1. CoSi2 thermal ALD (Co(MeNC(Me)NMe)2 pulse, then Si2Cl6 pulse, then H2 pulse) on the Co/Si-terminated (110) face of CoSi2, doses: 10 Pa for 2 s then 100 Pa for 10 s then 100 Pa for 10 s, with 5 s purges, Me-amd: N,N'-dimethylacetamidinate: a mean-field microkinetic model on optB88-vdW//rev-vdW-DF2 (worse than guessing on published processes) (remark: this model missed its lab check; the model has no sink for the precursor's carbon, so any that stays limits growth; no growth of CoSi2, with solid Si3N4 favoured; that may be false, as this functional puts deposition too far uphill) net areal density of Co atoms added per cycle at 100 °C 0.0082 atoms/nm², net areal density of Si atoms added per cycle at 100 °C 0.00 atoms/nm²
2. thermal ALD of Co on Co(0001) from CoH(PF3)4, then CH3OH, doses: 10 Pa for 2 s then 100 Pa for 10 s, with 5 s purges: a mean-field microkinetic model on optB88-vdW//rev-vdW-DF2 (worse than guessing on published processes) (remark: this model missed its lab check; saturation is unsure, as dense layers rebuild the surface; unlimited, CVD-like growth from an endless supply of gas, with solid C favoured; the precursor alone deposits more if its residues can form a compound; not yet steady) net areal density of Co atoms added per cycle at 300 °C 1.8 atoms/nm², net areal density of Co atoms added per cycle at 400 °C 3.0 atoms/nm²